Compound, System, Functional, Remark, "Zn 1s binding energy shift in the initial-state approximation, relative to the Zn mean in the pristine film [eV]", Initial-state Zn 1s core-level binding energy shift relative to the same atom in the defect-free structure [eV]
amorphous form of InGaZnO4, "Zn atom (bonded to 4 O; to 5 O without the defect; 2.42 Å from the defect) at an O vacancy (charge 0; the missing O was bonded to 1 In, 1 Ga and 1 Zn; nearest metals Ga at 1.8 Å, In at 2.1 Å, Zn at 2.4 Å, Ga at 2.8 Å and Ga at 3.2 Å)", DFT (r2SCAN), not checked against measurements; a learned potential made the glass; it may ionize in a larger cell; with the core hole its sign may differ, 0.72, 0.69